Calculated properties

Cr2 Mn1 O8 Te1 (space group Cmmm), neutral V_O center (next to 2 Cr and 1 Te), 24-atom cell, μ_i = μ_i(pure element); DFT-HSE06 (remark: not the ground state; doubtful: it includes the strain energy of another functional's geometry); E_f 3.03 eV
Ge8S3Se4Te (space group Pm), neutral S vacancy (site 3 of 3), 32-atom cell, from the pure elements; rVV10; E_f 2.37 eV
Hf1 Pt4 Se10 (space group P-3m1), neutral H_i center, 45-atom cell, μ_i = μ_i(pure element); r2SCAN+D3(BJ)-ATM (remark: doubtful: it includes the strain energy of another functional's geometry); E_f 0.98 eV
O6 Po1 Pt1 Sr1 (space group P312), neutral Ar_i center, 27-atom cell, μ_i = μ_i(pure element); DFT-PBEsol; E_f 2.40 eV
Ir3 Ru1 Sc4 (space group I4/mmm), neutral V_Sc center, 32-atom cell, μ_i = μ_i(pure element); DFT-PBEsol (remark: doubtful); E_f 5.14 eV
Al1 Fe8 Ti3 (space group R3m), neutral V_Fe center (site 2 of 4), 36-atom cell, μ_i = μ_i(pure element); SevenNet-l3i5 (machine-learned potential); E_f 1.58 eV
Al4 Co1 Rh2 (space group P4/mmm), neutral Al_Co center, 28-atom cell, μ_i = μ_i(pure element); PET-OMat-S (machine-learned potential); E_f 1.38 eV
Al1 Mo1 Pd6 (space group P4/mmm), neutral V_Pd center (next to 4 Al and 8 Pd), 32-atom cell, μ_i = μ_i(pure element); DFT-HSE06 (remark: doubtful: it includes the strain energy of another functional's geometry); E_f 1.72 eV
Cu10 Hf1 Y1 (space group Pmmm), neutral V_Cu center (site 1 of 5), 24-atom cell, μ_i = μ_i(pure element); DFT (LDA) (remark: doubtful: it includes the strain energy of another functional's geometry); E_f 1.63 eV
In2 Mo1 O8 Sn1 (space group Cmmm), neutral Mo_In center, 24-atom cell, μ_i = μ_i(pure element); DFT-r2SCAN; E_f -0.60 eV
Cd2SSe (space group R3m), neutral O interstitial, 48-atom cell, from the pure elements; TM (remark: doubtful: it includes the strain energy of another functional's geometry); E_f -0.13 eV
Cl4 Fe1 Pd1 (space group I-4), neutral Fe_Pd center, 24-atom cell, μ_i = μ_i(pure element); SCAN (remark: doubtful: it includes the strain energy of another functional's geometry); E_f -0.74 eV
As1 Ga6 N3 P2 (space group Pm), neutral V_N center (site 1 of 3), 24-atom cell, μ_i = μ_i(pure element); PET-OMAD-S (machine-learned potential); E_f 2.28 eV
Al1 C2 Nb2 W1 (space group P63mc), neutral V_C center (next to 3 Nb and 3 W), 48-atom cell, μ_i = μ_i(pure element); DFT-HSE06 (remark: doubtful: it includes the strain energy of another functional's geometry); E_f 0.48 eV
KMnCl3 (space group P-1), neutral Cl vacancy (site 1 of 3), 30-atom cell, from the pure elements; DFT (LDA) (remark: doubtful: it includes the strain energy of another functional's geometry); E_f 4.06 eV
S1 Te3 W2 (space group Pmn21), neutral V_W center (next to 3 S and 3 Te), 24-atom cell, μ_i = μ_i(pure element); SevenNet-0 (machine-learned potential) (remark: doubtful: it includes the strain energy of another functional's geometry); E_f 2.29 eV
HfZrTiTe6 (space group P3m1), neutral Hf vacancy, 36-atom cell, from the pure elements; HSE06+D3(BJ) (remark: doubtful: it includes the strain energy of another functional's geometry); E_f 5.70 eV
Ba7Al4Ge9 (space group Fmm2), neutral Ba vacancy (13-fold site), 40-atom cell, from the pure elements; PET-OMat-S (machine-learned potential); E_f 2.00 eV
C3 Hf2 N1 V2 (space group Pmmm), neutral Vac_V center (next to 4 C and 2 N), 32-atom cell, μ_i = μ_i(pure element); DFT-r2SCAN; E_f 3.44 eV
Ga1 Pd4 Sn1 Zn2 (space group P4/mmm), neutral Sn_Pd center, 32-atom cell, μ_i = μ_i(pure element); DFT-HSE06 (remark: doubtful: it includes the strain energy of another functional's geometry); E_f 2.55 eV
Pd14 Sc1 Zn1 (space group P4/mmm), neutral V_Pd center (site 4 of 5), 32-atom cell, μ_i = μ_i(pure element); OFR2 (remark: doubtful: it includes the strain energy of another functional's geometry); E_f 1.35 eV
Al5 In2 Sb7 (space group Imm2), neutral V_Al center (site 2 of 3), 28-atom cell, μ_i = μ_i(pure element); rMS-RPBEl (remark: doubtful: it includes the strain energy of another functional's geometry); E_f 2.39 eV
ScAlN2 (space group Pmm2), neutral N vacancy (site 6 of 6), 48-atom cell, from the pure elements; PET-OMat-S (machine-learned potential); E_f 3.91 eV
Hg1 Te2 Zn1 (space group P1), neutral V_Te center (site 6 of 6), 24-atom cell, μ_i = μ_i(pure element); DFT-r2SCAN; E_f 1.29 eV
Hg1 Mg3 Te8 Zn4 (space group P3m1), neutral V_Zn center (site 1 of 4), 48-atom cell, μ_i = μ_i(pure element); DFT-r2SCAN; E_f 2.90 eV
MgMn2SnO6 (space group R3), neutral Mn vacancy (site 1 of 2), 40-atom cell, from the pure elements; r2SCAN+rVV10; E_f 3.99 eV
Bi3 Ge4 In1 Te10 (space group Pm), neutral V_Te center (site 5 of 10), 36-atom cell, μ_i = μ_i(pure element); rVV10; E_f 1.24 eV
Br2 Cd1 Cl2 Rb2 (space group I4/mmm), neutral V_Rb center, 35-atom cell, μ_i = μ_i(pure element); DFT-r2SCAN; E_f 5.46 eV
Cu1 S4 Sb1 Sn1 (space group Imma), neutral S_i center, 28-atom cell, μ_i = μ_i(pure element); PET-OMat-S (machine-learned potential); E_f 1.05 eV
Sr2Au3Ga6 (space group P31m), neutral Ga vacancy (3-fold site), 33-atom cell, from the pure elements; DFT-HSE06 (remark: doubtful: it includes the strain energy of another functional's geometry); E_f 1.23 eV
Ag1 Pd5 (space group P4/mmm), neutral V_Pd center (site 3 of 3), supercell size: 54 atoms, chemical potential limit: Pd-rich; DFT-r2SCAN; E_f 1.31 eV
TiNbCo8Al2 (space group P3m1), neutral Ti-on-Al antisite (next to 3 Al, 12 Co and 1 Ti), 36-atom cell, from the pure elements; DFT-r2SCAN (remark: doubtful); E_f -0.26 eV